Computed values

Calculations on Ti4CN3 (space group Cmmm, no. 65) ([010] axis strained uniaxially by +0.8%) with GFN1-xTB (tight binding) yield a volume per atom of 9.4 Å3/atom.

Calculations on CaReF6 (space group R-3m, no. 166) with SevenNet-0 (machine-learned potential) (remark: without LO-TO splitting) yield a top zone-centre optical mode of 630 cm⁻¹.

Calculations on TeBr (space group P-1, no. 2) with rev-vdW-DF2 (remark: doubtful: it relaxed to a cell whose proportions differ from the given one's by over 8%) yield a m_e* of 0.28 m₀.

With DFT-PBEsol, we obtain for SrNi2Ge2 (space group I4/mmm, no. 139) a formation energy from the elements of -0.55 eV per atom.